Computed values

H interstitial near the interface of fully strained In0.5Ga0.5P on GaAs(001), 7.1 Å into GaAs from interface 1, bonded to 1 As + 1 Ga at charge +1 and to 1 Ga at charge -1; hybrid DFT (HSE06) (remark: one site in one model; this method missed its lab check); isotropic As-75 hyperfine coupling of the atom with the most spin (charge state 0) 306.8 MHz